DFT results

| Formula | Symmetry | Theory | Shear modulus G [GPa] | Modulus of elasticity [GPa] |
|---|---|---|---|---|
| LiThCu4 | P63mc | r²SCAN | 39 | 105 |
| LiMg14Ni4TcO20 | P-1 | r2SCAN+U | 127 | 307 |
| Se16O31 | P1 | r2SCAN+rVV10 | 15 | 38 |
| K3ScBr6 | P21/c | r2SCAN+rVV10 | 7 | 18 |
| HfFeAl | Imma | r²SCAN | 95 | 232 |
| CaThGe3O9 | R-3 | r²SCAN | 78 | 205 |
| Nb6AgBi | Cmcm | r²SCAN | 26 | 73 |
| ScRu4Ge2 | P42/mnm | GGA-PBEsol | 70 | 188 |
| NbVO5 | Pmn21 | r2SCAN+rVV10 | 46 | 124 |
| Ir2Pt2Cu | P-3m1 | r²SCAN | 107 | 285 |
| NaY2OF5 | I-4m2 | r²SCAN | 45 | 115 |
| PbHfO3 | R-3 | r²SCAN | 23 | 58 |
| LiSnP | R3m | r2SCAN+rVV10 | 16 | 41 |
| NiO2 | R-3m | r2SCAN+U+rVV10 | 53 | 131 |
| Mn2C | I4/m | r²SCAN | 37 | 98 |
| Ca7Bi2S10 | P-1 | r²SCAN | 35 | 87 |